According to DD-r²SCAN, silicon replacing hafnium adjacent to a copper interstitial in monoclinic HfO2 [P2_1/c] (ground-state configuration in each charge state) (remark: not checked against measurements) has an algebraically smallest eigenvalue of P_ij, the elastic dipole tensor, in the +3 charge state with E_F at the valence-band edge (positive if the crystal expands) of -11.5 eV, a second-largest principal value of the elastic dipole tensor P_ij at q = +3 with the Fermi level at the valence band edge (positive sign for expansion) of 5.9 eV and a largest eigenvalue of the defect force-dipole tensor at charge +3, with the Fermi level at the valence band edge (positive when the defect expands the lattice) of 11.8 eV.